DFT results

m-hafnium(IV) oxide, substitutional nickel on the hafnium site (NiHf), overall spin moment 2 μB when the defect charge is +2, 1 μB when it is +1 | DD-r²SCAN (remark: the same atoms are lower as another defect; the carrier changes its orbital on the way; the host also self-traps holes; from an extrapolated curve; such barriers missed their lab check, and real ones can be far lower) | classical barrier for hole capture at charge state +1 (configuration-coordinate diagram): 0.03 eV | activation barrier for capture of a hole at charge +1, Marcus model: 0.02 eV